1. ZnInPSe in R3m: PBEsol cell volume per atom 24.0 Å³ per atom
2. C28H14Cl2N4 in P-1, +2.25% biaxial strain in the (001) plane: rev-vdW-DF2 strain energy per atom 0.520 meV/atom, mean biaxial stress (tension positive) 0.344 GPa
3. Ta2W3Co4 in P-3m1: PBEsol density of states N(E) averaged over approximately EF ± 0.2 eV 1.156 states/eV per atom, spin polarisation near the Fermi level -18.62 %, maximum site-projected spin moment 1.445 μB
4. monoclinic copper germanium selenide in Cm, monoclinic: MACE-MPA-0 (machine-learned potential) G_VRH 16.27 GPa, Hill-averaged Young's modulus 44.22 GPa, VRH Poisson's ratio 0.359, polycrystalline longitudinal elastic wave velocity vl 3.702 km/s, aggregate shear-wave velocity VS 1.736 km/s, ΘD (elastic) 206.4 K; vs lab value: Cu2GeSe3 (Imm2): transverse speed of sound = 2.41 km/s (298 K, ultrasonic); Cu2GeSe3 (high-temperature cubic, F-43m): longitudinal speed of sound = 4.02 km/s (polycrystal, ultrasonic); Cu2GeSe3 (tetragonal): Debye temperature = 168 K (300 K)
5. Li3SbS3 in R-3, +2% biaxial strain in the (0001) plane, other dimensions held: r²SCAN mean NN distance 2.486 Å, shortest center-to-vertex distance in the S coordination polyhedron 2.484 Å, longest S–neighbour distance in the first coordination sphere 2.533 Å
6. Ti5V2 in I4/mmm: PET-OMat-S (machine-learned potential) E_form 0.06 eV per atom
7. monoclinic C7H4BrNS in P21, monoclinic: HSE06+D3 cell volume per atom 13.2 Å³ per atom
8. rhombohedral CsCl3 in R-3m, rhombohedral: HSE06 calculated E_gap 3.94 eV
9. tetragonal SrMgTi2N4 in P4mm, tetragonal: PBEsol hole effective mass (harmonic mean over directions) 0.356 m_0
10. β-germanium nitride in P63/m, hexagonal, (11-20) plane strained biaxially by +1%: PBEsol strain energy per atom 2.485 meV/atom, mean biaxial stress (tension positive) 3.336 GPa
11. tetragonal ZrIn2Ga in I4/mmm, tetragonal: PET-OMat-S (machine-learned potential) (remark: without LO-TO splitting) highest Γ-point phonon frequency 183 1/cm
12. Zr3NbIn2C2 in P3m1: PBEsol (remark: without LO-TO splitting) highest Γ-point phonon frequency 599 1/cm